formula; case; theory; remark; E_elec(PC) rel. to isolated reactants [kJ mol⁻¹]
aqueous Si(OSiH₃)₃-OSiH₃ + H₂F₃⁻ reaction (Si–O cleavage, SiO₂ cluster model); 1 M etchant, 3 more waters treated explicitly, associative channel; ωB97M-V/SMD//B3LYP-D4; this method missed its lab check; -44.9
aqueous-phase Si–F bond scission in SiH₃-F by water (aided by HF); 1 M etchant, 3 more waters treated explicitly, associative channel; ωB97M-V/SMD//B3LYP-D4; this method missed its lab check; -5.8
oxidative attack of H₂O₂ on the Si–Ge bond of the SiH₂(GeH₃)–GeH₃ cluster model of SiGe in water; stepwise oxidation mechanism, 6 additional explicit waters, etchant concentration 1 mol/L; ωB97M-V/SMD//B3LYP-D4; "this method missed its lab check; a structure keeps a stray imaginary mode"; -448.1
the aqueous cleavage of the Si-N bond of SiCl(OH)2-NHSiH3 (a cluster model of nitride with leftover Cl) by H2PO4⁻; 3 further explicit waters, etchant at 1 mol/L, associative path; ωB97M-V/SMD//B3LYP-D4; this method missed its lab check; -82.2
the aqueous oxidation of the Ge-Si bond of Ge(OH)2-Si on an edge of a ten-atom cage cut from silicon and capped with H, as on a (100) face, with Si elsewhere (a cluster model of SiGe) by H2O2; 3 further explicit waters, etchant at 1 mol/L, multistep oxidation; ωB97M-V/SMD//B3LYP-D4; this method missed its lab check; -486.2
the aqueous cleavage of the Si-N bond of SiH(OH)2-NHSiH3 (a cluster model of silicon nitride) by HO2⁻ (keeping its O-O bond); 3 further explicit waters, etchant at 1 mol/L, associative path; ωB97M-V/SMD//B3LYP-D4; this method missed its lab check; -83.8
H₃PO₄-promoted aqueous-phase hydrolysis of the Si-Ge linkage in the SiH(OH)₂-GeH₃ cluster representing SiGe; 1 M etchant, 3 more waters treated explicitly, associative channel; ωB97M-V/SMD//B3LYP-D4; this method missed its lab check; -131.2
the aqueous cleavage of the Ge-Ge bond of Ge(GeH3)(OH)2-GeH3 (a cluster model of germanium) by F⁻; no further explicit waters, etchant at 1 mol/L, associative path; ωB97M-V/SMD//B3LYP-D4; "this method missed its lab check; with so few waters the separated reactants lie too high, so the etchant seems too reactive"; -28.6
HF₂⁻ attack on Si(OH)₃-OH in aqueous solution with Si–O bond cleavage; 1 M etchant, 4 more waters treated explicitly, associative channel; ωB97M-V/SMD//B3LYP-D4; this method missed its lab check; -73.8
the aqueous cleavage of the Si-O bond of Si(CH3)F2-OSiH3 (a cluster model of a low-k organosilicate) by HF with H3O⁺; 3 further explicit waters, etchant at 1 mol/L, its parts already together, associative path; ωB97M-V/SMD//B3LYP-D4; this method missed its lab check; -35.4
the aqueous cleavage of the Si-O bond of SiH(SiH3)2-OH (a cluster model of silicon) by water; 3 further explicit waters, in pure water, associative path; ωB97M-V/SMD//B3LYP-D4; this method missed its lab check; -33.3
F⁻ attack on SiH(OH)₂-H in water with cleavage of the Si–H bond; 1 M etchant, 3 more waters treated explicitly, associative channel; ωB97M-V/SMD//B3LYP-D4; this method missed its lab check; -104.8
the aqueous cleavage of the Si-Si bond of SiF3-SiH2PH2 (a cluster model of phosphorus-doped silicon) by HF2⁻; 3 further explicit waters, etchant at 1 mol/L, associative path; ωB97M-V/SMD//B3LYP-D4; this method missed its lab check; -225.2
the aqueous cleavage of the Si-Si bond of Si(SiH3)(OH)2-SiH3 (a cluster model of silicon) by OH⁻; no further explicit waters, etchant at 1 mol/L, associative path; ωB97M-V/SMD//B3LYP-D4; "this method missed its lab check; with so few waters the separated reactants lie too high, so the etchant seems too reactive"; -186.0
NH₃-assisted hydrolysis of the Si–Si bond in the silicon cluster model SiH(SiH₃)(OH)-SiH₃ in aqueous solution; 1 M etchant, 3 more waters treated explicitly, associative channel; ωB97M-V/SMD//B3LYP-D4; this method missed its lab check; -133.6
NH₃-promoted aqueous-phase hydrolysis of the Ge-Si linkage in the GeH(OH)₂-SiH₃ cluster representing SiGe; 1 M etchant, 3 more waters treated explicitly, associative channel; ωB97M-V/SMD//B3LYP-D4; this method missed its lab check; -58.7
aqueous cleavage of the Si-O bond of Si(OH)3-OSO2OH (a cluster model of SiO2 in sulfuric acid) by H3PO4 with H3O⁺; 3 more waters included explicitly, 1 mol dm⁻³ etchant with its components already associated, proceeds associatively; ωB97M-V/SMD//B3LYP-D4; this method missed its lab check; -91.5
Si–O bond cleavage in SiF₃-OTi(OH)₃ (titanium silicate cluster model) by HF with H₃O⁺ in aqueous solution; 3 more waters included explicitly, 1 mol dm⁻³ etchant with its components already associated, proceeds associatively; ωB97M-V/SMD//B3LYP-D4; "this method missed its lab check; includes the metal's uptake of water; the metal may hold too few waters; forms with a further bridge, which can be much lower, were left out"; -128.6
aqueous cleavage of the Si-O bond of SiH(SiH3)2-OH (a cluster model of silicon) by F⁻; 1 M etchant, 3 more waters treated explicitly, associative channel; ωB97M-V/SMD//B3LYP-D4; this method missed its lab check; 23.7